Formula; Case; Method; Remark; Result
free-standing (-111) slab of monoclinic (P21/c) ZrO2 with 6 cation layers; with 2 H2O taken up on each face, doped with 1 Al for Zr and 1 interstitial H per 44 Å² cell, dopants in the second cation layer; LDA on r2SCAN+rVV10 geometries; not checked against measurements; Al dopant formation energy with α-Al2O3 and H2O as sources and monoclinic ZrO2 as sink 0.760 eV per Al
a free-standing (111) film of 6 cation layers cut from monoclinic (P21/c) HfO2; bare, doped with 1 Al for Hf and 1 interstitial H per 49 Å² cell, dopants in the second cation layer; LDA on r2SCAN+rVV10 geometries; not checked against measurements; "Al dopant formation energy with α-Al2O3 and H2O as sources and monoclinic HfO2 as sink 0.727 eV per Al; change in vacuum-level offset upon doping (face nearer the dopants minus far face) 0.01 eV"